Simulation summary

- Sr2InRhO6 (Fm-3m): r2SCAN magnetic moment on the rhodium atom 0.92 μ_B, magnetic moment on the oxygen atom 0.13 μ_B
- steedeite (NaMn₂H₂Si₃BO₁₁): r2SCAN+U Bader partial charge averaged over Na sites 0.90 e, Bader partial charge averaged over Mn sites 1.58 e, Bader partial charge averaged over H sites 0.60 e, Bader partial charge averaged over Si sites 3.33 e, Bader partial charge averaged over B sites 2.45 e, Bader partial charge averaged over O sites -1.61 e